ordered In0.5Ga0.5N in P-4m2 by revPBE → volume 14 Å³ per atom